crystal & symmetry & functional & remark & formation energy per atom [eV/atom] \\
\hline
Zn4Se3 & R-3m & rev-vdW-DF2 & - & -0.25 \\
FeGaAl & I4mm & GGA-PBEsol & - & -0.26 \\
Zr₃Pd₂PtIn₃ & P6̄2m & r2SCAN+rVV10 & - & -0.75 \\
BaSrBi₄O₈ & Cm & MACE-MPA-0+D3(BJ) (machine-learned potential) & - & -1.91 \\
VWSi₂C₄ & P3m1 & RPA@r2SCAN & - & 0.10 \\
BaRuN₃ & Cmcm & GGA-PBEsol & - & -0.39 \\
CuGaSb & I4mm & PET-MAD-S 1.6 (machine-learned potential) & doubtful: it includes the strain energy of another functional's geometry & 0.25 \\
TaNb₆MoC₄ & P3m1 & DFT-LDA & doubtful: it includes the strain energy of another functional's geometry & -0.49 \\